bare Mo(110), one impact of a neutral 25 eV Ar atom, incident along the normal, aimed at a point 0.1 Å from the middle of the widest gap between the top atoms, on a line that passes 1.56 Å from Mo at the top and 1.72 Å from Mo at the top, slab at 0 K by r2SCAN molecular dynamics (remark: not checked against measurements; one trajectory, not a mean) -> E<sub>kin</sub>(reflected Ar) 2.44 eV, E<sub>out</sub>/E<sub>in</sub> for reflected Ar 9.8 %, polar emission angle of reflected argon, measured from the target normal 3 °, scattering angle θ of reflected argon (from the direction of incidence) 177 °
monolayer of MoS2, one impact of a neutral 15 eV Ar atom, incident along the normal, on a line that passes 1.44 Å from S at the top and 1.89 Å from S at the top, slab at 0 K by r2SCAN molecular dynamics (remark: not checked against measurements; one trajectory, not a mean) -> E<sub>kin</sub>(reflected Ar) 5.76 eV, E<sub>out</sub>/E<sub>in</sub> for reflected Ar 38.4 %, polar emission angle of reflected argon, measured from the target normal 4 °, scattering angle θ of reflected argon (from the direction of incidence) 176 °
bare W(110) slab, one impact of a neutral 35 eV Ar atom, incident along the normal, on a line that passes 0.87 Å from W at the top and 0.84 Å from W 2.1 Å below the top, slab at 0 K by r2SCAN molecular dynamics (remark: not checked against measurements; one trajectory, not a mean) -> E<sub>kin</sub>(reflected Ar) 20.56 eV, E<sub>out</sub>/E<sub>in</sub> for reflected Ar 58.7 %, polar emission angle of reflected argon, measured from the target normal 35 °, scattering angle θ of reflected argon (from the direction of incidence) 145 °
Si(100)-(2×1), with one H on each dimer atom, one impact of a neutral 25 eV Ar atom, incident along the normal, on a line that passes 0.35 Å from H 1.4 Å above the top and 0.28 Å from Si at the top, slab at 0 K by r2SCAN molecular dynamics (remark: not checked against measurements; one trajectory, not a mean) -> E<sub>kin</sub>(reflected Ar) 0.80 eV, E<sub>out</sub>/E<sub>in</sub> for reflected Ar 3.2 %, polar emission angle of reflected argon, measured from the target normal 30 °, scattering angle θ of reflected argon (from the direction of incidence) 150 °
graphite(0001), one impact of a neutral 5 eV Ar atom, incident at 45° from the normal, on a line that passes 2.00 Å from C at the top and 1.01 Å from C at the top, slab at 0 K by r2SCAN molecular dynamics (remark: not checked against measurements; the total energy wasn't well conserved; one trajectory, not a mean) -> E<sub>kin</sub>(reflected Ar) 2.77 eV, E<sub>out</sub>/E<sub>in</sub> for reflected Ar 55.4 %
bare monoclinic HfO2(-111), one impact of a neutral 15 eV Ar atom, incident along the normal, on a line that passes 0.80 Å from O 1.2 Å below the top and 1.59 Å from Hf 1.2 Å below the top, slab at 0 K by r2SCAN molecular dynamics (remark: not checked against measurements; the total energy wasn't well conserved; one trajectory, not a mean) -> E<sub>kin</sub>(reflected Ar) 2.90 eV, E<sub>out</sub>/E<sub>in</sub> for reflected Ar 19.3 %
bare Ru(0001) slab, one impact of a neutral 15 eV Ar atom, incident along the normal, aimed at a point 0.1 Å from the middle of the widest gap between the top atoms, on a line that passes 1.46 Å from Ru at the top and 1.58 Å from Ru at the top, slab at 0 K by r2SCAN molecular dynamics (remark: not checked against measurements; one trajectory, not a mean) -> E<sub>kin</sub>(reflected Ar) 4.43 eV, E<sub>out</sub>/E<sub>in</sub> for reflected Ar 29.6 %, polar emission angle of reflected argon, measured from the target normal 0 °, scattering angle θ of reflected argon (from the direction of incidence) 180 °
Cl-terminated Si<sub>0.5</sub>Ge<sub>0.5</sub>(100)-(2×1) (one Cl per dimer atom), one impact of a neutral 25 eV Ar atom, incident along the normal, on a line that passes 1.58 Å from Cl 1.9 Å above the top and 1.82 Å from Si 2.5 Å below the top, slab at 0 K by r2SCAN molecular dynamics (remark: not checked against measurements; the total energy wasn't well conserved; one trajectory, not a mean) -> E<sub>kin</sub>(reflected Ar) 3.44 eV, E<sub>out</sub>/E<sub>in</sub> for reflected Ar 13.8 %
rearranged form of amorphous SiO2 with F, one impact of a neutral 25 eV Ar atom, incident along the normal, aimed at a point 0.1 Å from the middle of the widest gap between the top atoms, on a line that passes 1.84 Å from F 0.5 Å below the top and 1.56 Å from O 1.2 Å below the top, slab at 0 K by r2SCAN molecular dynamics (remark: not checked against measurements; the total energy wasn't well conserved; one trajectory, not a mean; a learned potential made the glass) -> E<sub>kin</sub>(reflected Ar) 0.55 eV, E<sub>out</sub>/E<sub>in</sub> for reflected Ar 2.2 %